AlGa3C2O2 (space group Pm)
functional: MACE-MPA-0 (machine-learned potential)
remark: doubtful: it includes the strain energy of another functional's geometry
Ga2CO–Al2CO mixing energy (R3m endmembers as reference): -66.55 meV/atom